Computed values

We ran r²SCAN+rVV10 on NaPt3TlPb (space group P63/mmc) and found that its density is 13.10 g/cm³, its cohesion energy is 4.37 eV/atom and its total density of states (TDOS) at EF is 0.19 per eV per atom. When Li2MnSeS (space group I212121) is calculated with r2SCAN meta-GGA, the mean atomic volume is 19.8 Å³ per atom. When orthorhombic YRhB2 (space group Pnma, orthorhombic) (NM calculation) is calculated with r2SCAN meta-GGA, the density is 7.06 g/cm³, the cohesion energy is 6.26 eV/atom and the total density of states (TDOS) at EF is 0.09 per eV per atom. We ran r²SCAN+rVV10 on rhombohedral Sc2HfC2Cl2 (space group R-3m, rhombohedral) and found that its heat of formation is -1.64 eV/atom. When rhombohedral Rb2Si2C8O5 (space group R3, rhombohedral) is calculated with r²SCAN+rVV10, the total magnetic moment per atom is 0.00 μB/atom. We ran r2SCAN meta-GGA on Y3NiZn3Si2 (space group P-62m) and found that its mean atomic volume is 18.5 Å³ per atom. When cubic Mg3InB (space group Pm-3m, cubic) is calculated with r2SCAN meta-GGA, the density is 3.35 g/cm³, the energy above the convex hull of competing phases is 280 meV per atom, the cohesion energy is 2.60 eV/atom and the total density of states (TDOS) at EF is 0.37 per eV per atom. When cubic CsTl2Cl6 (space group F-43m, cubic) is calculated with r2SCAN meta-GGA, the computed bandgap energy is 0.00 eV. We ran r2SCAN meta-GGA on tetragonal LiCr2F6 (space group P4_2/mnm, tetragonal) and found that its heat of formation is -2.99 eV/atom. We ran r²SCAN+U on triclinic Fe2(SO4)2(OH)·H2O (space group P1, triclinic) and found that its mean atomic volume is 10.4 Å³ per atom. When monoclinic Mg5Al2Po3Se5 (space group Cm, monoclinic) is calculated with r²SCAN+rVV10, the density is 4.44 g/cm³ and the cohesion energy is 3.47 eV/atom. We ran HSE06 hybrid DFT on orthorhombic Ca2BiO2(AsO4) (space group Cmc2_1, orthorhombic) and found that its computed bandgap energy is 4.53 eV. When tetragonal LaIrC2 (space group P4_1, tetragonal) is calculated with r2SCAN meta-GGA, the total magnetic moment per atom is 0.00 μB/atom. When calcite-type ZnCO3 is calculated with DD-r²SCANH with spin-orbit coupling, the Eg^dir − Eg (DD-r2SCANH) is 0.96 eV. When cobaltkieserite (CoSO4·H2O) is calculated with r2SCAN meta-GGA, the total magnetic moment per atom is 0.00 μB/atom. When hexagonal LiLuGe (space group P-62m, hexagonal) is calculated with r2SCAN meta-GGA, the shear modulus of elasticity is 57.1 GPa and the Young's modulus E is 134 GPa. We ran r²SCAN+U on tetragonal CoF3 (space group I4/mmm, tetragonal) and found that its computed bandgap energy is 2.20 eV. When tetragonal LiAlSiS4 (space group I-4, tetragonal) is calculated with HSEsol, the heat of formation is -1.12 eV/atom. When orthorhombic NaNb2O4 (space group Pnnm, orthorhombic) is calculated with r²SCAN+rVV10, the total magnetic moment per atom is 0.00 μB/atom. When hexagonal RbNiF3 (space group P63/mmc) is calculated with r²SCAN+U, the max. atomic moment is 1.74 μ_B, the net magnetization is 0.11 T and the ferromagnetic stabilization energy relative to the lowest competing magnetic order is -44 meV per magnetic atom. As measured, it has a saturation magnetisation of 0.125 T. We ran r²SCAN+U on β-Mn2V2O7 and found that its density is 3.84 g/cm³. Experiment gives it a density of 3.8 g/cm³ (thortveitite type, X-ray). We ran a fit to the RPA's screening (on r²SCAN's bands) on HgPdS2 (space group C2/m) and found that its inverse screening length μ is 1.31 Å⁻¹. We ran r2SCAN meta-GGA on monoclinic Cs6Cr5S8 (space group Cm, monoclinic) and found that its heat of formation is -1.12 eV/atom. We ran r²SCAN+rVV10 on monoclinic Cs3AlO3 (space group C2/m, monoclinic) and found that its total magnetic moment per atom is 0.00 μB/atom.